First-principles data

Task: estimate the r2SCAN+rVV10 result for the band of the As-H stretch of AsH2 bonded to Si (the lower in wavenumber of 2 such; one mode per cell) at the reacting site after the step AsH3(g) → AsH2* + H* (at neighbouring atoms of two dimers in one row (bare Si and bare Ge)) on clean Si(001)-(2×1) surface (2.4 nm² supercell) (remark: not checked against measurements; this method's intensities are noisy on Si and Ge, and weak ones by twofold or more; the product may have lower forms).
Answer: IR band intensity per simulation cell (electric field along the surface normal) 0.8 km/mol

Q: What does GGA-PBEsol give for the band of the torsion of CH3 bonded to N (3 modes per cell) at the reacting site before the step O-Hf(C5H5)(NMe2)2* → O-HfH(C5H5)(NMe2)* + MeN=CH2 (earlier: HfCp(NMe2)3 binds at O-H and loses NMe2 as HNMe2) on α-cristobalite SiO$_2$(101) with a single-silanol density of 4.9 nm⁻² (1.6 nm² supercell) (remark: not checked against measurements; less sure, as it couples to atoms that were held)?
A: The IR band intensity per simulation cell (electric field along the surface normal) is 40 km/mol.